DFT results

When a surface Al atom (bonded to 5 O, and to Cl of the adsorbate; 0.1 Å below the adsorbate-free surface's top heavy atom) beside reacted HCl (split into Cl (on Al) and H (on O)) on clean (1-102) face of Al2O3 in the alpha phase (surface coverage 0.82 nm⁻²) is calculated with HSE06 ΔSCF on r2SCAN+rVV10 geometries (remark: its lab check passed, but had no case like this; other products may be lower), the Al 2p3/2 binding energy shift relative to the substrate peak is 0.11 eV.
When a surface Al atom (bonded to 3 N and F; 1.8 Å below the adsorbate-free surface's top heavy atom) beside intact adsorbed InMe3 on AlN(0001), with three F for every four top Al atoms (coverage 1.00 per nm²) is calculated with HSE06 ΔSCF on r2SCAN+rVV10 geometries (remark: its lab check passed, but had no case like this; the slab has an unscreened polarization field; partly dissociated, with a bond stretched by over 18%; the slab's own field lowers the top's lines by roughly 0.55 eV against the substrate's; at best metastable, as a reacted form is lower; a bond of the surface opens), the Al 2p3/2 binding energy shift relative to the substrate peak is 0.92 eV.